Task: estimate the r2SCAN result for extra H atom at an interstitial site near the amorphous HfO2/amorphous SiO2 interface (0.4 Å into the amorphous SiO2 from interface 2, bonded to 1 O at charge +1, bonded to 1 Si at charge -1) (remark: one site in one model; shallow levels aren't counted; its depth differs with its charge).
Answer: lowest-formation-energy charge state with the Fermi level at the valence band edge of amorphous HfO2 1 e and stable defect charge for the Fermi level at the bottom of the conduction band of amorphous HfO2 -1 e

Task: estimate the HISS result for O vacancy in the vicinity of the a-Al2O3/a-HfO2 interface (5.1 Å into the amorphous Al2O3 from interface 2, at a site bonded to 3 Al) (remark: one site in one model; shallow levels aren't counted; a lower structure may be missing).
Answer: lowest-formation-energy charge state with the Fermi level at the valence band edge of amorphous HfO2 2 e and stable defect charge for the Fermi level at the bottom of the conduction band of amorphous HfO2 0.00 e